Calculated properties

* potassium manganese trichloride (KMnCl3) in #62: Meep, on r²SCAN with the gap of HSE06 extinction ratio of the wire grid at 365 nm 0.0 dB, WGP transmission T (λ = 365 nm) 96 %
* Ni2NbGa in P63/mmc: Meep, on r²SCAN extinction ratio of the wire grid at 365 nm 36.7 dB, WGP transmission T (λ = 365 nm) 66 %
* BaLaCuO2(BO3) in P4bm: Meep, on r²SCAN with the gap of HSE06 extinction ratio of the wire grid at 365 nm 5.2 dB, WGP transmission T (λ = 365 nm) 87 %
* La3Pd4Zn4 in Immm: Meep, on r²SCAN extinction ratio of the wire grid at 365 nm 26.3 dB, WGP transmission T (λ = 365 nm) 66 %
* KGd2CuSe4 in #63: Meep, on r²SCAN with the gap of HSE06 extinction ratio of the wire grid at 365 nm 9.0 dB, WGP transmission T (λ = 365 nm) 82 %
* Sc5Co2In4 in #55: Meep, on r²SCAN extinction ratio of the wire grid at 365 nm 28.3 dB, WGP transmission T (λ = 365 nm) 66 %
* AgZn6Ga6 in Immm: Meep, on r²SCAN extinction ratio of the wire grid at 365 nm 28.7 dB, WGP transmission T (λ = 365 nm) 83 %
* Fe13Zn3 in #38: Meep, on r²SCAN extinction ratio of the wire grid at 365 nm 29.0 dB, WGP transmission T (λ = 365 nm) 66 %
* ScCu6Si2 in P4/mmm: Meep, on r²SCAN extinction ratio of the wire grid at 365 nm 26.4 dB, WGP transmission T (λ = 365 nm) 67 %
* ZnSn2 in #140: Meep, on r²SCAN extinction ratio of the wire grid at 365 nm 29.8 dB, WGP transmission T (λ = 365 nm) 87 %
* Y3PdAl3Si2 in #189: Meep, on r²SCAN extinction ratio of the wire grid at 365 nm 32.0 dB, WGP transmission T (λ = 365 nm) 66 %
* Nb2In4C5 in R-3m: Meep, on r²SCAN extinction ratio of the wire grid at 365 nm 29.8 dB, WGP transmission T (λ = 365 nm) 65 %